Computed values

* monoclinic Sc6BiSb2Se3 (C2/m): r2SCAN meta-GGA bulk modulus 75 GPa
* Sc2RhZn (Fm-3m), (110) surface, 11.5 Å film: optB86b-vdW work function 3.80 eV
* tetragonal TiPd3 (I4/mmm), gold atom occupying a palladium lattice site (Au_{Pd}) (site 2 of 2), 1 of 24 replaced: r2SCAN meta-GGA lattice constant a 3.897 Å, lattice constant c 7.851 Å, mean distance from the doped site to its 12 nearest neighbours 2.787 Å, change in volume per atom 0.461 %
* monoclinic lithium superoxide (LiO2) (P2_1/c), nitrogen atom occupying an oxygen lattice site (N_{O}) (4-fold site), 1 of 32 replaced: DFT (PBEsol) net spin moment of the cell 1 μB, largest spin moment on one atom 0.214 μB
* cubic Cs2MnBr6 (Fm-3m): HSE06 hybrid DFT (remark: doubtful) hole mass (harmonic mean over directions) 1.567 m_e
* rhombohedral Sr2NiGe(11-20) surface (R3m), 6.3 Å slab: r2SCAN meta-GGA mean distance to the nearest neighbour 2.697 Å, distance between the film's outermost nuclei 4.389 Å, shortest distance between two atoms 2.294 Å
* tetragonal LaZr8 (I4/mmm), neutral vacant zirconium site (Va_{Zr}) (next to 2 La and 10 Zr), periodic cell with 27 atoms: DFT (PBEsol) density of states within about 0.4 eV of the Fermi level 1.317 states/eV per atom
* Nb3Mo3PtAl (R3), Hg substituting for Al, 1 in 4: BEEF-vdW density of states within about 0.4 eV of the Fermi level 1.055 states/eV per atom
* rhombohedral ordered Y3Sc0.5Al0.5N4 (R-3m), neutral nitrogen self-interstitial (N_{i}), 48-site supercell, all Δμ = 0 relative to the elemental phases: r2SCAN meta-GGA formation energy 1.24 eV
* cubic ScCo2 (Fd-3m), neutral scandium-on-cobalt antisite (Sc_{Co}), periodic cell with 24 atoms: DFT (PBEsol) density of states within about 0.4 eV of the Fermi level 1.152 states/eV per atom, spin polarisation near the Fermi level -29.53 %, net spin moment of the cell 9.075 μB, largest spin moment on one atom 0.898 μB
* ordered GaTe0.25Se0.25S0.5, 2D sheet: HSE06 hybrid DFT calculated band gap 2.42 eV
* trigonal Cd3STe2 (P3m1), neutral vacant cadmium site (Va_{Cd}) (site 6 of 6), periodic cell with 48 atoms: HSE06 hybrid DFT calculated widest gap near the Fermi level 1.159 eV, calculated gap between filled and empty levels 0.000 eV
* rhombohedral Ta6Zn7(10-11) surface (R-3m), 12.8 Å slab: HSE06 hybrid DFT density of states within about 0.2 eV of the Fermi level 0.496 states/eV per atom
* monoclinic Y2CrMoCSi2 (Cm): r2SCAN+rVV10 (remark: doubtful: it includes the strain energy of another functional's geometry) formation energy -0.64 eV per atom
* Ba3Cu3Si2 (R-3m), neutral Cu-on-Si antisite, 32-atom cell, from the pure elements: r2SCAN+SOC (remark: doubtful: it includes the strain energy of another functional's geometry) formation energy 1.84 eV
* trigonal GaGeSb (P-3m1), arsenic atom occupying a germanium lattice site (As_{Ge}), 1 of 8 replaced: vdW-DF2 substitution energy 0.18 eV
* Hg3ZnTe4 (R3m), (11-20) surface, 11.3 Å film: PET-OMAD-S+D3(BJ) (machine-learned potential) surface energy 0.40 J/m²
* hexagonal YNiSn(10-10) surface (P-62m), 18.7 Å slab: HSE06 hybrid DFT calculated band gap 0.00 eV
* wurtzite BeO (P63mc), Zn substituting for Be, 1 in 36: PET-OMAD-S (machine-learned potential) substitution energy 3.73 eV
* rhombohedral Mg2TiIn3S8 (R-3m), neutral vacant magnesium site (Va_{Mg}), periodic cell with 28 atoms: DFT (PBEsol) density of states within about 0.4 eV of the Fermi level 0.044 states/eV per atom, net spin moment of the cell 0.000 μB, largest spin moment on one atom 0.000 μB
* CsZnAs (P-6m2), (11-20) surface, 8.4 Å film: DFT (PBEsol) electron affinity 2.17 eV
* rhombohedral MgLuAlO4 (R3m): SevenNet-l3i5 (machine-learned potential) formation energy -3.15 eV per atom
* orthorhombic CuPdBiSe3(010) surface (P2_12_12_1), 7.9 Å slab: HSE12 (remark: doubtful: it includes the strain energy of another functional's geometry) surface energy 0.53 J/m²
* tetragonal RuRhPt2Al4 (P4mm), gold atom occupying a ruthenium lattice site (Au_{Ru}), 1 of 4 replaced: DFT (PBEsol) substitution energy 1.20 eV
* PdSe2 (Pa-3), Sc substituting for Pd, 1 in 8: TASK density of states within about 0.4 eV of the Fermi level 0.540 states/eV per atom
* alpha-rubidium telluride(001) surface (Pnma), 10.9 Å slab: BEEF-vdW (remark: doubtful: it includes the strain energy of another functional's geometry) surface energy 0.25 J/m²
* hexagonal Ba5InAl5 (P-6m2), gallium atom occupying an aluminum lattice site (Ga_{Al}) (4-fold site), 1 of 15 replaced: DFT (PBEsol) substitution energy -0.31 eV
* Pb7S3Se4 (C2/m): r2SCAN meta-GGA volume 28.2 Å³ per atom
* hexagonal ScGaAl (P-6m2), germanium atom occupying a gallium lattice site (Ge_{Ga}), 1 of 12 replaced: r2SCAN meta-GGA lattice constant a 4.346 Å, lattice constant c 3.253 Å, mean distance from the doped site to its 3 nearest neighbours 2.519 Å, change in volume per atom 0.106 %
* monoclinic ordered Cd0.125Zn0.875S0.875Se0.125 (Pm), neutral vacant sulfur site (Va_{S}) (site 7 of 7), periodic cell with 32 atoms: DD-RSH-CAM calculated widest gap near the Fermi level 2.706 eV, calculated gap between filled and empty levels 2.706 eV
* monoclinic BaH2O7Br2 (C2/c): HSE06 hybrid DFT calculated widest gap near the Fermi level 6.213 eV, calculated gap between filled and empty levels 6.213 eV
* IrPt3Sb8 (R-3), (0001) surface, 3.7 Å film: r2SCAN+rVV10+SOC density of states within about 0.2 eV of the Fermi level 0.434 states/eV per atom